Simulation summary

[r2SCAN+rVV10] Cl-terminated Ge(110), neutral Al atom on Ge's site, surface supercell of 1.36 nm² (remark: includes the strain of a crowded layer): average Al-host bond distance d_avg (surface atomic layer) = 2.50 angstrom, mean Al–host bond length d_avg at a site in the second atomic layer = 2.46 angstrom, d_mean of the Al–host bonds, Al in the 3rd atomic layer = 2.46 angstrom, average Al bond length to host neighbours, 4th atomic layer = 2.46 angstrom, average bond length between an Al atom in the sixth atomic layer and its host neighbors = 2.45 angstrom